| Crystal | Symmetry | Case | Method | Remark | Result |
|---|---|---|---|---|---|
| titanium niobium nitride (Ti2NbN3) | #164 | - | SevenNet-0 (machine-learned potential) | - | elastic constant C44 163.7 GPa; VRH Poisson's ratio 0.330; isotropic aggregate VP 7.953 km/s; transverse sound velocity vt of the polycrystalline aggregate 4.009 km/s; Debye temperature from elastic wave velocities 618.4 K |
| titanium manganese oxide (TiMn5O8) | #12 | - | PBE+U | - | largest local magnetic moment (spin contribution) 4.500 Bohr magnetons |
| In3Al3N5P | #156 | under biaxial strain of +1.5% in the (0001) plane, other dimensions fixed | PET-MAD-S 1.6 (machine-learned potential) | - | elastic strain energy 6.296 meV/atom; mean in-plane normal stress in the tension-positive convention 4.495 GPa |
| WC-type hafnium monosulfide | #187 | - | MACE-MPA-0 (machine-learned potential) | without LO-TO splitting | highest-frequency Γ mode without LO–TO splitting 272 1/cm |
| Al4P3As | #38 | - | GFN1-xTB (tight binding) | - | GH 35.65 GPa; Hill Young's modulus EH 91.39 GPa; VRH Poisson's ratio 0.282; calculated Vickers hardness (empirical relation) 5.383 GPa; isotropic aggregate VP 6.628 km/s; transverse sound velocity vt of the polycrystalline aggregate 3.652 km/s |
| In2SeS | #160 | - | PBE+D3(BJ) | - | volume per atom 27.8 Å³ per atom |
| Nb2TiWO8 | Cm | - | r²SCAN+SOC | - | density of electronic states g(E) within roughly 0.4 eV on either side of the Fermi level 0.325 states/eV per atom |
| SnSi3Ge4 | #9 | - | PW91 | doubtful: the gap is so narrow that the bands may be crossed or inverted | calculated band gap 0.11 eV |
| manganese(II) bromide | - | atomically thin sheet, +0.5% in-plane biaxial strain | DFT-r2SCAN | - | magnetization M 1.67 Bohr magnetons per atom |
| Si2Ge2C | Cm | - | DFT-PBE | doubtful | density of electronic states g(E) within roughly 0.2 eV on either side of the Fermi level 0.072 states/eV per atom |
| SiGe7 | #156 | under uniaxial strain of -1.5% in the [0001] direction | DFT (LDA) | - | softest optical mode frequency at q = 0 (negative if unstable) 48.10 1/cm |
| W2SSe3 | - | atomically thin sheet, +1% in-plane uniaxial strain perpendicular to the shortest lattice vector | DFT-r2SCAN | doubtful | EA 3.67 eV |